First-principles data

* InCuAg<sub>2</sub> in Pmn2<sub>1</sub>: PET-OMAD-S (machine-learned potential) incompressibility 102 GPa
* ordered InGa<sub>0.5</sub>Al<sub>0.5</sub>O<sub>3</sub> in P-6m2, +3% uniaxial strain along [0001], other dimensions held: DFT (PBE) E<sub>strained</sub> − E<sub>unstrained</sub> 8.066 meV atom⁻¹, applied uniaxial stress (σ > 0 for tension) 7.755 GPa